crystal & space group & theory & energy relative to the I4/mmm structure [meV/atom] \\
\hline
tantalum(V) oxide & Pbam, No. 55 & LDA & -59.66 \\
Nb2O5 & Pbam & GGA-PBE & -71.20 \\